1. Ba4Mg2In2Si3Ge (space group Fmm2, No. 42): revPBE+D3(BJ) density of states within about 0.4 eV of the Fermi level 0.470 states/eV per atom
2. Mg3CdCu8 intermetallic (space group P-4m2, No. 115): r2SCAN density of states within about 0.4 eV of the Fermi level 0.369 states/eV per atom, energy of mixing from MgCu2 and CdCu2 in the Fd-3m structure -10.26 meV/atom